[DD-RSH-CAM with spin-orbit coupling] BaTi4O9 (Pmmn): calculated excess of the smallest direct bandgap over the fundamental bandgap at the DD-RSH-CAM level = 0.26 eV
[DD-RSH-CAM with spin-orbit coupling] Ba2Sr2AsPH2 (P21): calculated excess of the smallest direct bandgap over the fundamental bandgap at the DD-RSH-CAM level = 0.15 eV